First-principles data

A Zn atom (bonded to 4 O; 3.17 Å from the defect) at an O vacancy holding two H (charge 0; as two H on metals; the missing O was bonded to 1 In, 1 Ga and 1 Zn; nearest metals Zn at 2.1 Å, Ga at 2.2 Å, In at 2.6 Å, Ga at 2.8 Å and Zn at 3.1 Å) in amorphous In-Ga-Zn oxide (In:Ga:Zn = 1:4:1) was studied in LAK on r2SCAN geometries (remark: such values missed their lab check; a learned potential made the glass), where its quadrupole coupling C_Q of ⁶⁷Zn equals 31.5 MHz.
A Zn atom (bonded to 4 O; 3.17 Å from the defect) at interstitial H (charge -1; as H on metal; nearest metals Zn at 1.9 Å, In at 1.9 Å, Zn at 1.9 Å, Zn at 3.2 Å and Zn at 3.2 Å) in amorphous In-Zn-O with In:Zn = 1:2 was studied in LAK on r2SCAN geometries (remark: such values missed their lab check; a learned potential made the glass; usually not the lowest form at this charge; includes a lasting rearrangement of the glass), where its quadrupole coupling C_Q of ⁶⁷Zn equals 19.5 MHz.
Within LAK on r2SCAN geometries, a Zn atom (bonded to 4 O at 1.93 to 2.07 Å) in amorphous In-Zn-O with In:Zn = 1:5 (defect-free, melt-quenched sample 5) (remark: such values missed their lab check; a learned potential made the glass) is found to have a quadrupole coupling C_Q of ⁶⁷Zn of -19.9 MHz.
A Zn atom (bonded to 5 O; to 4 O without the defect; 3.53 Å from the defect) at an O vacancy with one H 4.1 Å away (charge +1; as H on metal; the missing O was bonded to 2 Ga and 1 Zn; the metals nearest to the vacant site are Zn at 2.0 Å, Ga at 2.5 Å, Ga at 3.3 Å, In at 3.6 Å and In at 3.7 Å) in low-density non-crystalline InGaZnO4 (mass density 4.75 g/cm³) was studied in r²SCAN (remark: such values missed their lab check; a learned potential made the glass; includes a lasting rearrangement of the glass), where its quadrupole coupling C_Q of ⁶⁷Zn equals 18.4 MHz and its field-gradient asymmetry η equals 0.66.
A Zn atom (bonded to 5 O at 1.95 to 2.20 Å) in non-crystalline In–Ga–Zn oxide with [In]:[Ga]:[Zn] = 3:2:1 (defect-free, melt-quenched sample 3) was studied in LAK on r2SCAN geometries (remark: such values missed their lab check; a learned potential made the glass), where its quadrupole coupling C_Q of ⁶⁷Zn equals -14.4 MHz.
Within HSE06 on r2SCAN geometries, a Zn atom (with a share of the trapped electrons; neighbours O at 2.03 and 2.10 Å; H at 1.58 Å; nearest metal Zn at 2.66 Å; 1.28 Å from the defect) at an O vacancy holding one H (charge -1; as H on metal; the missing O was bonded to 1 In and 3 Zn; nearest metals Zn at 1.3 Å, In at 2.0 Å, Zn at 2.1 Å, Zn at 2.3 Å and Zn at 3.1 Å) in amorphous In-Zn-O with In:Zn = 1:3 (remark: such values missed their lab check; a learned potential made the glass; it may ionize in a larger cell; metals trap two of the electrons, and in HSE06 such forms are almost never as stable as charge +1) is found to have a quadrupole coupling C_Q of ⁶⁷Zn of -26.8 MHz and a field-gradient asymmetry η of 0.80.
Within r²SCAN, a Zn atom (bonded to 4 O; 2.53 Å from the defect) at interstitial H (charge +1; as a hydroxyl; nearest metals Zn at 2.5 Å, In at 2.6 Å, In at 2.7 Å, Zn at 2.9 Å and In at 3.1 Å) in non-crystalline In–Ga–Zn oxide with [In]:[Ga]:[Zn] = 2:1:2 (remark: such values missed their lab check; a learned potential made the glass) is found to have a quadrupole coupling C_Q of ⁶⁷Zn of -16.1 MHz and a field-gradient asymmetry η of 0.56.
A Zn atom (bonded to 4 O; to 5 O without the defect; 2.79 Å from the defect) at an O vacancy (charge 0; the missing O was bonded to 2 Ga and 2 Zn; nearest metals Ga at 1.5 Å, Ga at 1.6 Å, Zn at 2.5 Å, Zn at 2.8 Å and Zn at 3.3 Å) in non-crystalline In–Ga–Zn oxide with [In]:[Ga]:[Zn] = 1:1:4 was studied in HSE06 on r2SCAN geometries (remark: such values missed their lab check; a learned potential made the glass; includes a lasting rearrangement of the glass), where its quadrupole coupling C_Q of ⁶⁷Zn equals 22.4 MHz.
A Zn atom (bonded to 5 O; 3.57 Å from the defect) at an O vacancy holding two H (charge +2; as one H on metal and a hydroxyl; the missing O was bonded to 3 In and 1 Zn; nearest metals In at 2.0 Å, Zn at 2.3 Å, In at 2.4 Å, In at 2.8 Å and Zn at 2.8 Å) in non-crystalline In–Ga–Zn oxide with [In]:[Ga]:[Zn] = 2:1:3 was studied in r²SCAN (remark: such values missed their lab check; a learned potential made the glass; the sign means little, as η is near 1), where its quadrupole coupling C_Q of ⁶⁷Zn equals -14.6 MHz and its field-gradient asymmetry η equals 0.98.
A Zn atom (neighbours O at 2.01, 2.06, 2.13 and 2.21 Å; H at 1.64 Å; nearest metal Ga at 2.86 Å; 1.64 Å from the defect) at an O vacancy with one H 2.9 Å away (charge -1; as H on metal; the missing O was bonded to 2 In, 1 Ga and 1 Zn; the metals nearest to the vacant site are Ga at 1.4 Å, In at 2.0 Å, In at 2.2 Å, Zn at 2.4 Å and Ga at 3.2 Å) in non-crystalline In–Ga–Zn oxide with [In]:[Ga]:[Zn] = 3:1:1 was studied in LAK on r2SCAN geometries (remark: such values missed their lab check; a learned potential made the glass; the structure isn't a minimum in HSE06; it may ionize in a larger cell; metals trap two of the electrons, and in HSE06 such forms are almost never as stable as charge +1), where its quadrupole coupling C_Q of ⁶⁷Zn equals 28.0 MHz and its field-gradient asymmetry η equals 0.66.
Within r²SCAN, a Zn atom (bonded to 4 O; 3.91 Å from the defect) at an O vacancy (charge 0; the missing O was bonded to 1 In and 2 Zn; nearest metals Zn at 1.4 Å, Zn at 1.7 Å, In at 1.9 Å, Zn at 3.4 Å and Zn at 3.5 Å) in amorphous In-Zn-O with In:Zn = 1:1 (remark: such values missed their lab check; a learned potential made the glass) is found to have a quadrupole coupling C_Q of ⁶⁷Zn of 22.8 MHz and a field-gradient asymmetry η of 0.40.
Within HSE06 on r2SCAN geometries, a Zn atom (bonded to 5 O; 2.87 Å from the defect) at an O vacancy holding two H (charge 0; as two H on metals; the missing O was bonded to 3 In; nearest metals In at 2.0 Å, In at 2.3 Å, In at 2.5 Å, Zn at 2.9 Å and In at 3.4 Å) in amorphous In-Zn-O with In:Zn = 5:1 (remark: such values missed their lab check; a learned potential made the glass) is found to have a quadrupole coupling C_Q of ⁶⁷Zn of 17.3 MHz.
Within LAK on r2SCAN geometries, a Zn atom (bonded to 4 O; 3.30 Å from the defect) at an O vacancy with one H 3.4 Å away (charge +1; as H on metal; the missing O was bonded to 2 Ga and 1 Zn; the metals nearest to the vacant site are Ga at 1.7 Å, Ga at 2.0 Å, Zn at 2.1 Å, Ga at 3.3 Å and Zn at 3.4 Å) in amorphous Ga-Zn-O with Ga:Zn = 2:1 (remark: such values missed their lab check; a learned potential made the glass) is found to have a quadrupole coupling C_Q of ⁶⁷Zn of 15.7 MHz.
Within r2SCAN with semicore states, a Zn atom (bonded to 4 O at 1.91 to 2.11 Å) in amorphous Ga-Zn-O with Ga:Zn = 5:1 (defect-free, melt-quenched sample 7) (remark: such values missed their lab check; a learned potential made the glass) is found to have a quadrupole coupling C_Q of ⁶⁷Zn of -27.0 MHz.
A Zn atom (neighbours O at 1.86, 1.90, 1.99 and 2.21 Å; nearest metal Zn at 2.68 Å; 2.4 Å from the defect) at interstitial H (charge +1; as a hydroxyl; nearest metals Zn at 2.4 Å, Zn at 2.4 Å, Zn at 2.4 Å, Zn at 2.7 Å and Ga at 2.7 Å) in amorphous Ga-Zn-O with Ga:Zn = 1:1 was studied in LAK on r2SCAN geometries (remark: such values missed their lab check; a learned potential made the glass), where its quadrupole coupling C_Q of ⁶⁷Zn equals 33.5 MHz and its field-gradient asymmetry η equals 0.45.
Within LAK on r2SCAN geometries, a Zn atom (bonded to 4 O at 1.93 to 2.16 Å) in amorphous Ga-Zn-O with Ga:Zn = 1:5 (defect-free, melt-quenched sample 3) (remark: such values missed their lab check; a learned potential made the glass) is found to have a quadrupole coupling C_Q of ⁶⁷Zn of 30.5 MHz.
Within r²SCAN, a Zn atom (bonded to 4 O; to 5 O without the defect; 2.43 Å from the defect) at an O vacancy (charge +2; the missing O was bonded to 1 Ga and 3 Zn; nearest metals Zn at 1.7 Å, Zn at 2.4 Å, Ga at 2.4 Å, Zn at 3.0 Å and Ga at 3.3 Å) in non-crystalline In–Ga–Zn oxide with [In]:[Ga]:[Zn] = 1:1:2 (remark: such values missed their lab check; a learned potential made the glass; includes a lasting rearrangement of the glass) is found to have a quadrupole coupling C_Q of ⁶⁷Zn of -21.0 MHz and a field-gradient asymmetry η of 0.70.
Within HSE06 on r2SCAN geometries, a Zn atom (bonded to 4 O; 3.43 Å from the defect) at an O vacancy holding one H (charge -1; as H on metal; the missing O was bonded to 2 Ga and 1 Zn; nearest metals Ga at 1.7 Å, Zn at 1.9 Å, Ga at 2.5 Å, Zn at 3.2 Å and Ga at 3.3 Å) in non-crystalline In–Ga–Zn oxide with [In]:[Ga]:[Zn] = 1:3:6 (remark: such values missed their lab check; a learned potential made the glass; it may ionize in a larger cell; metals trap two of the electrons, and in HSE06 such forms are almost never as stable as charge +1; the sign means little, as η is near 1) is found to have a quadrupole coupling C_Q of ⁶⁷Zn of -35.3 MHz.
A Zn atom (bonded to 4 O at 1.94 to 2.18 Å) in amorphous In-Zn-O with In:Zn = 2:1 (defect-free, melt-quenched sample 6) was studied in r2SCAN with semicore states (remark: such values missed their lab check; a learned potential made the glass), where its quadrupole coupling C_Q of ⁶⁷Zn equals 29.3 MHz.
Within LAK on r2SCAN geometries, a Zn atom (bonded to 4 O at 1.96 to 2.12 Å) in amorphous In-Ga-Zn oxide (In:Ga:Zn = 1:2:1) (defect-free, quenched sample 8) (remark: such values missed their lab check; a learned potential made the glass) is found to have a quadrupole coupling C_Q of ⁶⁷Zn of -21.2 MHz.
A Zn atom (bonded to 3 O and 1 H; to 4 O without the defect; 1.76 Å from the defect) at interstitial H (charge -1; as H on metal; nearest metals Zn at 1.7 Å, Zn at 1.8 Å, Zn at 2.7 Å, Zn at 3.0 Å and Zn at 3.3 Å) in amorphous Ga-Zn oxide (Ga:Zn = 1:2) was studied in HSE06 on r2SCAN geometries (remark: such values missed their lab check; a learned potential made the glass; usually not the lowest form at this charge; includes a lasting rearrangement of the glass), where its quadrupole coupling C_Q of ⁶⁷Zn equals 13.7 MHz.
Within LAK on r2SCAN geometries, a Zn atom (bonded to 4 O at 1.94 to 2.10 Å) in amorphous In-Ga-Zn oxide (In:Ga:Zn = 2:3:1) (defect-free, quenched sample 4) (remark: such values missed their lab check; a learned potential made the glass) is found to have a quadrupole coupling C_Q of ⁶⁷Zn of 21.7 MHz.
Within r2SCAN with semicore states, a Zn atom (bonded to 4 O at 1.88 to 2.04 Å) in amorphous In-Ga-Zn oxide (In:Ga:Zn = 4:1:1) (defect-free, quenched sample 7) (remark: such values missed their lab check; a learned potential made the glass) is found to have a quadrupole coupling C_Q of ⁶⁷Zn of 27.2 MHz.
Within r²SCAN, a Zn atom (bonded to 4 O; 2.57 Å from the defect) at interstitial H (charge +1; as a hydroxyl; nearest metals Ga at 2.4 Å, Zn at 2.6 Å, Ga at 2.7 Å, Ga at 2.9 Å and Zn at 3.0 Å) in amorphous In-Ga-Zn oxide (In:Ga:Zn = 1:3:2) (remark: such values missed their lab check; a learned potential made the glass) is found to have a quadrupole coupling C_Q of ⁶⁷Zn of 16.8 MHz and a field-gradient asymmetry η of 0.71.